Computed values

tetragonal AuKSe2 in P4/mbm, under biaxial strain of -3% in the (100) plane / PBEsol / calculated lowest direct band-gap energy E_dir 1.089 eV
cubic F6PbSr in Fm-3m / r²SCAN (remark: without LO-TO splitting) / ω_max(Γ) 564 cm⁻¹
SnTeSe4 in C2/m / HSE06+D3(BJ) / calculated lowest direct band-gap energy E_dir 0.853 eV / directional harmonic mean hole mass ⟨1/mh*⟩⁻¹ 0.336 mₑ
tetragonal AgBiF4 in P4/mmm / r²SCAN (remark: doubtful) / directional harmonic mean hole mass ⟨1/mh*⟩⁻¹ 5.490 mₑ
hexagonal BaCuSn in P-6m2, with the lattice vectors of BaAuSn / AM05 / electronic DOS in a window of about ±0.2 eV centered on the Fermi energy 0.555 states/eV per atom / average vF 4.275 10⁵ m/s
MgCd3Te4 in R3m / revTPSS / calculated Eg 1.18 eV
SiGe in P-6m2, +0.5% biaxial strain in the (0001) plane / GFN1-xTB (tight binding) / strain energy 0.585 meV per atom / mean in-plane normal stress in the tension-positive convention 0.791 GPa
orthorhombic I4Na3Tl in Cmmm / r²SCAN+D3(BJ) / static k value 8.8
hexagonal MoN2Zn in P63/mmc, under biaxial strain of +0.75% in the (10-10) plane / AM05 / strain energy 1.643 meV per atom / mean in-plane normal stress in the tension-positive convention 3.878 GPa
rhombohedral Cd2Ir3Zr2 in R-3m / HSE06 / electronic DOS in a window of about ±0.2 eV centered on the Fermi energy 0.404 states/eV per atom
tetragonal Ag2GaS4Sc in I-4, with the lattice vectors of Ag2GaAlS4 / r²SCAN / calculated lowest direct band-gap energy E_dir 2.397 eV
Sn2GeSSe5 in P3m1 / MS0 (remark: doubtful: it includes the strain energy of another functional's geometry) / formation energy -0.23 eV per atom
tetragonal CaCdK2Sb2 in P-4m2, uniaxial [100] strain of +1.2% / HSE06 / atomic volume 35.3 Å3/atom
cubic Ba2O6SbV in Fm-3m / r²SCAN (remark: doubtful: the run may have ended in a false, metastable or unconverged electronic or spin state) / lowest ω_opt(Γ) (< 0 if imaginary) -986.9 cm⁻¹
SrAuCuSi2 in I-4m2, -0.8% uniaxial strain along [001] / r²SCAN / electronic DOS in a window of about ±0.2 eV centered on the Fermi energy 0.299 states/eV per atom / strain energy 0.459 meV per atom / uniaxial normal stress (compression negative) -1.029 GPa
rocksalt CaTe in Fm-3m / PBE0 / calculated lowest direct band-gap energy E_dir 4.337 eV